Formula; Space group; Case; Functional; Remark; Result
MoBO3; P6322; -; DFT (r2SCAN); -; computed band gap 2.04 eV
B4HfMn; Cmmm; -; DFT (r2SCAN); -; net moment 0.00 μB per atom
Ca2O8Ti3; C2/m; -; hybrid DFT (HSE06); -; computed band gap 4.42 eV
Cu3GeO4; R3m; double counting: following, bands: r2scan, kelvin: 600; r2SCAN+DMFT at 600 K, paramagnetic, with an assumed rate for phonons; with mostly assumed scattering; "resistivity at 600 K by DMFT 581 μΩ cm; Seebeck coefficient at 600 K by DMFT 34 μV/K"